First-principles data

Formula; Space group; Case; Method; Remark; Ionization energy [eV]
monoclinic ruthenium diselenide; C2/m, #12; sheet, layer number N = 1; r2SCAN+D3(BJ); -; 5.38
monoclinic RhPoAt; C2/m, #12; sheet, layer number N = 1; r2SCAN+D3(BJ); -; 4.81
(100)-oriented monoclinic Al3PAs2 surface; C2, #5; film thickness 11.9 Å; hybrid DFT (HSE06); -; 5.92
Ba2BiNbO6; C2/m; (010) surface, 9.0 Å film; hybrid DFT (HSE06); -; 4.75
Zr2TiS6; -; sheet; DFT (r2SCAN); -; 6.60
(010)-oriented orthorhombic K2PdS2 surface; Cmc2_1, #36; film thickness 5.7 Å; HISS+SOC; -; 3.69
RbK4F5; -; (110) film, ~11 Å slab cut parallel to {321} of the cubic parent structure, with Tl occupying the outermost K sites; DFT (PBEsol); -; 6.20
cadmium dibromide; -; zinc atom occupying a cadmium lattice site (Zn_Cd) in a sheet, 1-in-12 replacement; hybrid DFT (HSE06); -; 8.08
ZnAs2; P21/c; (001) surface, 7.8 Å film; DFT (PBEsol); -; 4.72
(110)-oriented tetragonal HgZnO2 surface; I-42d, #122; film thickness 7.0 Å; hybrid DFT (HSE06); -; 7.00
Mg2HgS3; Fdd2; (010) surface, 18.2 Å film; DFT (PBEsol); -; 6.30
(010)-oriented orthorhombic barium manganese tetrafluoride surface; Cmc2_1, #36; film thickness 15.1 Å; DFT (PBEsol); not the ground state; 3.86